First-principles data

cubic GeTe in Fm-3m
functional: GGA-PBE
unit cell dimension a: 6.007 Å
density: 6.136 g/cc
average distance from each atom to its closest neighbor: 3.004 Å
mean Te–neighbor distance (6 nearest neighbors): 3.004 Å
observed: a = 6.01 Å (β, rock-salt, high-temperature phase, stable above 630-700 K), density 6.16 g/cm³ (cubic, 298 K)